Simulation summary

Calculations on a short-circuited Ir(111)/Hf0.5Zr0.5O2(111)/Ir(111) capacitor with the film in the ferroelectric Pca2_1 phase (6 cation planes thick, ordered alloy, fcc Ir strained to fit the film, abrupt single-domain model, polarization counted from cubic fluorite, with 1/2 O removed and 1/2 F added for each outermost cation at its top interface, polarized away from the top interface) with PBEsol with a finer k-mesh on r2SCAN+rVV10 geometries (remark: the same calculation in HSE06 missed its lab check) yield an electron Schottky barrier height with polarization pointing away from the interface of 1.54 eV, a conduction-band offset from the electrode Fermi level (P toward the interface) of 1.94 eV, a Φp (P pointing away from the interface) of 2.46 eV and a p-type SBH (polarization into the interface) of 2.06 eV.
With RPBE//rev-vdW-DF2, we obtain for the reaction Ru(cymene)(chd)* → Ru(cyclo[CH2CHCHCHCHCH])(cymene)* + H* on Ru(10-15) precovered with 0.6 cymene per nm² (1.69 nm² cell, chd: 1,3-cyclohexadiene, cymene: p-cymene) (remark: the barrier may be far too high, as the path may not begin at the reactant's lowest pose; the layer rearranges into a higher form than its reference, and a lower one may exist; the search may have missed a lower arrangement of the layer) a transition-state energy referenced to the vapor-phase reactant of -0.16 eV and a transition-state destabilisation relative to the clean surface, both energies referenced to the gas (positive = less stable) of 1.69 eV.
Calculations on a pair made of a Mg-for-Al substitution and a Zr-for-Al substitution in alpha-alumina (space group R-3c) (charge +1, spin 1/2, about C1 symmetry, nucleus: Mg with 6 O at 1.89 to 2.37 Å, part of the defect, 2.37 Å from the atom with the most spin) with hybrid DFT (HSE06) (remark: the isotropic part lacks core polarization) yield a principal value of A(²⁵Mg) with the lowest magnitude of 1.19 MHz, a ²⁵Mg principal hyperfine coupling constant of intermediate magnitude of 2.36 MHz and a ²⁵Mg principal hyperfine coupling constant of largest magnitude of 2.37 MHz.
Calculations on the reaction Ti(CH3)Cl3(g) + 7 SiH3Cl(g) → TiSi2(s) + 5 SiCl2(g) + 10 H2(g) + CH4(g) with r2SCAN+rVV10//rev-vdW-DF2 (remark: this method missed its lab check, putting depositions too far uphill) yield a reaction energy without zero-point or thermal corrections of 7.08 eV, a ΔrG at 200 °C, pi = 1 bar for every gas of 2.13 eV, a ΔrG at 300 °C, pi = 1 bar for every gas of 1.20 eV and a ΔrG at 400 °C, pi = 1 bar for every gas of 0.26 eV.
With r2SCAN+rVV10//rev-vdW-DF2, we obtain for the reaction Ni(dmap)2* → Ni(dmap)* + dmap* on Ni/Si-terminated NiSi(111) precovered with 2.6 N(CH3)2 per nm² (1.54 nm² cell, dmap: 1-dimethylamino-2-propoxide) (remark: the same calculation in rev-vdW-DF2 missed its lab check on clean surfaces' barriers; the layer rearranges into a higher form than its reference, and a lower one may exist; the clean surface was searched harder than the layer) a transition-state destabilisation relative to the clean surface, both energies referenced to the gas (positive = less stable) of 2.14 eV.
Calculations on a Ga atom (bonded to 5 O; 3.85 Å from the defect) at interstitial H (charge -1; as H on metal; nearest metals In at 1.8 Å, In at 1.9 Å, Zn at 2.7 Å, Zn at 3.0 Å and In at 3.2 Å) in amorphous In-Ga-Zn oxide (In:Ga:Zn = 2:1:1) with HSE06 on r2SCAN geometries (remark: such values missed their lab check; a learned potential made the glass; usually not the lowest form at this charge) yield a gallium-71 quadrupolar coupling C_Q of 14.8 MHz.
With HISS, we obtain for a Si dangling bond (backed by three N) with P in place of the Si near the interface of SiO2 on Si3N4 (model 2) (2.3 Å into the amorphous Si3N4 from interface 1) (remark: one site in one model; not checked against measurements) a passivation reaction energy (negative if exothermic) exchanging atoms with black P and Si (Fermi level at mid-gap of amorphous Si3N4) of 0.27 eV.
With hybrid DFT (HSE06), we obtain for Pca21 ZrO2 with Se replacing 3.12% of the anions (stress-free, Zr32O62Se2 cell, single domain, axis 1 the long one and 3 along the polarization as counted from fluorite) (remark: not checked against measurements) an elastic tensor component C44 of 60 GPa, an elastic tensor component C55 of 79 GPa and an elastic tensor component C66 of 116 GPa.
With r2SCAN+rVV10//rev-vdW-DF2, we obtain for Rh(cyclo-C(CH2)CHCHCHCH)* → Rh* + cyclo-C(CH2)CHCHCHCH* on Rh(100) (remark: this method puts whole depositions too far uphill; an adsorbate's ring lies on the surface, and has nearly left its metal) an energy change of the surface reaction, each species adsorbed on its own of -0.03 eV.
Calculations on the band of the O-H stretch of weakly hydrogen-bonded OH bonded to In and Zn (one mode per cell) at the reacting site after the step O-H* + O-SiH2(NEt2)* → (O)2SiH2* + HNEt2 (earlier: SiH2(NEt2)2 binds at O-H and loses NEt2 as HNEt2) on amorphous InGaZnO4 surface model (OH coverage = 6.9 nm⁻²) (1.2 nm² cell) with DFT (PBEsol) (remark: not checked against measurements; one small patch, and a learned potential made the glass; the product may have lower forms; rough, from few k-points) yield an infrared intensity per cell, sum of the two in-plane polarizations of 400 km/mol.
With DFT (PBEsol), we obtain for Zr diffusion along the coincidence interface of Mo(001) with TiN(001) (matched at 8:9 surface cells, rotated by 45°, TiN strained by -0.7% and -0.7%) (remark: the same calculation in r2SCAN missed its lab check; an idealized interface) an energy penalty for substitutional occupancy by Zr relative to its most stable state there of 0.00 eV and an energy of the Zr–vacancy complex on Mo sites above the most stable Zr configuration there of 1.01 eV.
With r2SCAN-D4//ωB97X-D3(BJ), we obtain for gaseous SeH(NEt2) (name: (diethylamido)hydridoselenium) (remark: not checked against measurements) a vertical ionization energy of 8.50 eV, an EA (adiabatic, anion made up of loosely associated fragments) of 0.81 eV and a vertical detachment energy (VDE) of the anion as a loosely bound fragment complex of 2.58 eV.